Calculated properties

LuU2O2Se3 in I4/mmm, (001) surface
functional: r²SCAN
surface energy: 0.61 J m-2

Ta2VO6 (110) surface in No. 136
functional: r²SCAN
surface energy: 1.15 J m-2